Calculated properties

According to r2SCAN+U, CuNiF$_6$ [R$\bar{3}$] (element: Li) has a mean binding energy of lithium in the interstices of 6.14 eV atom⁻¹, an average Li intercalation voltage of 6.14 V, a ΔV/V$_0$ on Li insertion of 7.8 %, a moles of Li atoms taken up per mole of host formula units of 1, a ΔE vs. competing phases (Li-filled host) of 31 meV per atom and a mean potential for lithium intercalation of 6.14 V.